Ba5RhSb2 in Pbam
functional: r2SCAN+rVV10
shortest Ba–Rh distance: 2.95 Å
shortest Ba–Sb distance: 3.50 Å

Sr2CuTiS5 in Cmc21
functional: r²SCAN
shortest Cu–S distance: 2.22 Å
shortest Ti–S distance: 2.40 Å
shortest Sr–S distance: 2.92 Å

C12H12N6O2 in P21/c
functional: r2SCAN+rVV10
shortest C–H distance: 1.08 Å
shortest C–N distance: 1.29 Å
shortest C–O distance: 1.37 Å

La3FeSi3 in C2/m
functional: r²SCAN
shortest Fe–Si distance: 2.42 Å
smallest silicon–silicon separation d_min: 2.46 Å
shortest La–Si distance: 3.00 Å